DFT results

According to DFT-r2SCAN, H-doped anatase TiO2 (I41/amd) with 1.56% of the O sites substituted (9.1×10²⁰ cm⁻³) (regularly spaced neutral dopants, constrained to the pristine r2SCAN cell, no SO coupling) (remark: the same calculation in HSE06 missed its lab check) has an EF − E_VBM of 2.937 eV, a m*_opt (electrons) of 0.941 m₀ and an unscreened free-carrier plasma energy of 1.16 eV. According to DFT-r2SCAN, substitutionally Al-doped MgZnO2 (Pmc21, 6.25% of Mg sites, 1.3×10²¹ cm⁻³) (ordered alloy, neutral dopants in a periodic supercell, undoped r2SCAN lattice parameters, without SOC) (remark: the same calculation in HSE06 missed its lab check) has an EF − E_VBM of 3.695 eV, a blue shift of the absorption edge of 1.049 eV, a m*_opt (electrons) of 0.508 m₀ and an unscreened free-carrier plasma energy of 1.90 eV.